Computed values

## CNH2(a) → NH2(a) + C(a), Al3Sc(111), Al/Sc termination
harmonic transition-state theory on rev-vdW-DF2 results
remark: this method missed its lab check on barriers
log10 of the forward rate constant in s⁻¹ (200 °C): 1.2
log10 of the forward rate constant in s⁻¹ (300 °C): 3.4
log10 of the forward rate constant in s⁻¹ (400 °C): 5.0

## reaction Ti(CH3)CpCl2* + H* → TiCpCl2* + CH4* on Al-terminated γ-TiAl(110)
harmonic transition-state theory on r²SCAN+rVV10//rev-vdW-DF2 results
remark: the same calculation in rev-vdW-DF2 missed its lab check on barriers; the barrier may be far too high, as the path may not begin at the reactant's lowest pose; the slab's lower magnetic state isn't used
log10 of the forward rate constant in s⁻¹ (200 °C, per site at unit coverages): -4.2
log10 of the forward rate constant in s⁻¹ (300 °C, per site at unit coverages): -1.1
log10 of the forward rate constant in s⁻¹ (400 °C, per site at unit coverages): 1.1

## CH3CH(ads) → CH2CH(ads) + H(ads) on Si-terminated NiSi2(111)
harmonic transition-state theory on optB88-vdW//rev-vdW-DF2 results
remark: the same calculation in rev-vdW-DF2 missed its lab check on barriers
log10 of the forward rate constant in s⁻¹ (200 °C): 8.1
log10 of the forward rate constant in s⁻¹ (300 °C): 9.0
log10 of the forward rate constant in s⁻¹ (400 °C): 9.6
log10 of the backward rate constant in s⁻¹ (300 °C, per site at unit coverages): 6.4

## the reaction CC(O)C(O)O* → CCO* + CO2* on Cu(111)
harmonic transition-state theory on RPBE//rev-vdW-DF2 results
log10 of the forward rate constant in s⁻¹ (200 °C): 13.0
log10 of the forward rate constant in s⁻¹ (300 °C): 13.1
log10 of the forward rate constant in s⁻¹ (400 °C): 13.1
log10 of the backward rate constant in s⁻¹ (300 °C, per site at unit coverages): -9.2

## SiClF* dissociation into SiCl* and F* on Si-terminated C54 TiSi2(111) with 17.6 Si adatoms per nm², 1.36 nm² surface supercell
harmonic transition-state theory on RPBE//rev-vdW-DF2 results
remark: the surface itself rearranges; the layer rearranges into a lower form than its reference; the layer has a lower arrangement that the search missed; the search may have missed a lower arrangement of the layer
log10 of the forward rate constant in s⁻¹ (200 °C): 1.1
log10 of the forward rate constant in s⁻¹ (300 °C): 3.2
log10 of the forward rate constant in s⁻¹ (400 °C): 4.6

## reaction cyclo[C(CCH2)CHCHCHCH]* → cyclo[C(C)CHCHCHCH]* + CH2* on Ni-terminated δ-Ni2Si(100) (axes b < a < c)
harmonic transition-state theory on RPBE//rev-vdW-DF2 results
log10 of the forward rate constant in s⁻¹ (200 °C): -1.9
log10 of the forward rate constant in s⁻¹ (300 °C): 0.7
log10 of the forward rate constant in s⁻¹ (400 °C): 2.5
log10 of the backward rate constant in s⁻¹ (300 °C, per site at unit coverages): 7.1
log10 of the reaction probability per collision from the gas (300 °C): -6.9

## Ti(NH)Br4* → TiBr4* + NH* on N/Ti-terminated TiN(100)
harmonic transition-state theory on optB88-vdW//rev-vdW-DF2 results
remark: the same calculation in rev-vdW-DF2 missed its lab check on barriers
log10 of the forward rate constant in s⁻¹ (200 °C): -9.8
log10 of the forward rate constant in s⁻¹ (300 °C): -5.8
log10 of the forward rate constant in s⁻¹ (400 °C): -3.1
log10 of the backward rate constant in s⁻¹ (300 °C, per site at unit coverages): -3.3

## SiH2CH3(ads) → CH3(ads) + SiH2(ads) on hexagonal MoSi2(10-11) (Si termination)
harmonic transition-state theory on r²SCAN+rVV10//rev-vdW-DF2 results
remark: the same calculation in rev-vdW-DF2 missed its lab check on barriers; the barrier may be far too high, as the path may not begin at the reactant's lowest pose
log10 of the forward rate constant in s⁻¹ (200 °C): 2.9
log10 of the forward rate constant in s⁻¹ (300 °C): 4.5
log10 of the forward rate constant in s⁻¹ (400 °C): 5.7
log10 of the backward rate constant in s⁻¹ (300 °C, per site at unit coverages): 2.6

## reaction MoO(acac)2(OH)* → MoO2(acac)2* + H* on Mo(110), acac: acetylacetonate
harmonic transition-state theory on optB88-vdW//rev-vdW-DF2 results
remark: the same calculation in rev-vdW-DF2 missed its lab check on barriers; the program warned about an electronic state
log10 of the forward rate constant in s⁻¹ (200 °C): 2.1
log10 of the forward rate constant in s⁻¹ (300 °C): 4.1
log10 of the forward rate constant in s⁻¹ (400 °C): 5.5

## CH2CCH* → CHCCH* + H* on the N-terminated ε-TaN(10-11) surface
harmonic transition-state theory on optB88-vdW//rev-vdW-DF2 results
remark: the same calculation in rev-vdW-DF2 missed its lab check on barriers
log10 of the forward rate constant in s⁻¹ (200 °C): -3.3
log10 of the forward rate constant in s⁻¹ (300 °C): -0.4
log10 of the forward rate constant in s⁻¹ (400 °C): 1.8
log10 of the backward rate constant in s⁻¹ (300 °C, per site at unit coverages): 1.7

## Si(CH3)3(OC(CH3)(CHC(CH3)(O)))* → acac* + Si(CH3)3* on Ru(0001), acac: acetylacetonate
harmonic transition-state theory on r²SCAN+rVV10//rev-vdW-DF2 results
remark: the same calculation in rev-vdW-DF2 missed its lab check on barriers
log10 of the forward rate constant in s⁻¹ (200 °C): 2.3
log10 of the forward rate constant in s⁻¹ (300 °C): 3.9
log10 of the forward rate constant in s⁻¹ (400 °C): 5.1
log10 of the backward rate constant in s⁻¹ (300 °C, per site at unit coverages): 2.2
log10 of the reaction probability per collision from the gas (300 °C): 0.0

## the reaction HCO* → CO* + H* on Ni/Si-terminated NiSi(111)
harmonic transition-state theory on RPBE//rev-vdW-DF2 results
remark: a much lower path may exist
log10 of the forward rate constant in s⁻¹ (200 °C): 2.2
log10 of the forward rate constant in s⁻¹ (300 °C): 4.4
log10 of the forward rate constant in s⁻¹ (400 °C): 5.9
log10 of the backward rate constant in s⁻¹ (300 °C, per site at unit coverages): 4.4

## the reaction SiHOC(CH3)(CHC(CH3)(O))* → SiOC(CH3)(CHC(CH3)(O))* + H* on Rh(111)
harmonic transition-state theory on r²SCAN+rVV10//rev-vdW-DF2 results
remark: the same calculation in rev-vdW-DF2 missed its lab check on barriers; the slab's lower magnetic state isn't used
log10 of the forward rate constant in s⁻¹ (200 °C): 12.0
log10 of the forward rate constant in s⁻¹ (300 °C): 12.2
log10 of the forward rate constant in s⁻¹ (400 °C): 12.4
log10 of the backward rate constant in s⁻¹ (300 °C, per site at unit coverages): 10.5

## SiH3Br(ads) → SiH3(ads) + Br(ads) on Si-terminated Mo3Si(110)
harmonic transition-state theory on optB88-vdW//rev-vdW-DF2 results
remark: the same calculation in rev-vdW-DF2 missed its lab check on barriers; it probably has a faster way to split
log10 of the forward rate constant in s⁻¹ (200 °C): 11.1
log10 of the forward rate constant in s⁻¹ (300 °C): 11.3
log10 of the forward rate constant in s⁻¹ (400 °C): 11.5
log10 of the backward rate constant in s⁻¹ (300 °C, per site at unit coverages): 10.5
log10 of the reaction probability per collision from the gas (300 °C): 0.0

## the reaction CH3OH* → CH3* + OH* on Al/Ni-terminated NiAl(110)
harmonic transition-state theory on rev-vdW-DF2 results
remark: this method missed its lab check on barriers; a structure isn't fully relaxed
log10 of the forward rate constant in s⁻¹ (200 °C): 1.1
log10 of the forward rate constant in s⁻¹ (300 °C): 3.4
log10 of the forward rate constant in s⁻¹ (400 °C): 5.0
log10 of the backward rate constant in s⁻¹ (300 °C, per site at unit coverages): -0.7
log10 of the reaction probability per collision from the gas (300 °C): -6.6

## CH3CCHC* → CH2CCHC* + H* on Ni(111)
harmonic transition-state theory on RPBE//rev-vdW-DF2 results
log10 of the forward rate constant in s⁻¹ (200 °C): 7.3
log10 of the forward rate constant in s⁻¹ (300 °C): 8.2
log10 of the forward rate constant in s⁻¹ (400 °C): 8.8
log10 of the backward rate constant in s⁻¹ (300 °C, per site at unit coverages): 8.8